First-principles data

W(110) (clean surface), surface W atom (bonded to 10 W, and to Cl of the adsorbate; level with the adsorbate-free surface's top heavy atom; one of 10 alike) beside the adsorbed product of the step MoCl3* → MoCl2* + Cl* (earlier: MoCl5 dissociates at its bond to Cl, then the fragment gives Cl to the face), areal coverage of 0.88 per square nanometer; RPBE ΔSCF on r2SCAN+rVV10 geometries (remark: its lab check passed, but had no case like this; one Cl had left the Mo atom beforehand, which the equation doesn't show; the product may have lower forms); Fermi-referenced W 4f7/2 XPS binding energy calibrated to a single measured peak 31.18 eV; W 4f7/2 relative binding energy (substrate line set to zero) -0.21 eV